sodium monophosphide (NaP), (001)-cut slab, about 10 Å thick; PBEsol; EA: 1.52 eV
GeAs$_2$Te$_4$ [R-3m], freestanding sheet, 2 layers; HSE06; EA: 4.19 eV
CaIrO$_4$ [P2$_1$/c], (010) surface plane, 7.7 Å film; r2SCAN+D3(BJ)-ATM; EA: 5.19 eV
AlGeP [P3m1], (11-20) surface plane, 9.8 Å film; HSEsol; EA: 4.60 eV
Pb$_2$CdSnTe$_4$ [R3m], (11-20) surface plane, 11.2 Å film; HISS; EA: 4.01 eV
cadmium monoxide (CdO) [Pm-3n], (111) surface plane, 3.6 Å film; r2SCAN; EA: 4.17 eV
K2MnGeF6 [R-3], (10-10) surface, 3.5 Å film; PBEsol; EA: 2.41 eV
BaH$_4$O$_2$Br$_2$ [C2/c], (001) surface plane, 3.8 Å film; HSE12s; EA: 1.78 eV
Pt$_4$SSe$_4$Te$_3$ [Pm], freestanding sheet, 1 layer; HISS (remark: doubtful); EA: 4.25 eV
cubic elpasolite Cs$_2$KInCl$_6$, (110) surface plane, 15.4 Å film; PBEsol+D3(BJ); EA: 3.08 eV
Ge$_4$S$_2$SeTe [P2$_1$/m], (010) surface plane, 5.9 Å film; HSE06; EA: 3.97 eV
WMo2Se4Te2 [Cm], sheet, 1 layer; HSE06+D3(BJ) (remark: doubtful); EA: 3.98 eV
Mg$_2$SnSiAs$_4$ [I-4], (100) surface plane, 15.0 Å film; PBEsol; EA: 3.95 eV
TaWReS6 [Cm], sheet, 2 layers; optB88-vdW (remark: doubtful); EA: 4.64 eV
dicadmium stannate (Cd$_2$SnO$_4$) [C2/m], (100) surface plane, 10.0 Å film; r2SCAN; EA: 5.06 eV
BaScAuSe$_3$ [P2$_1$/m], (010) surface plane, 6.1 Å film; HSE06; EA: 3.11 eV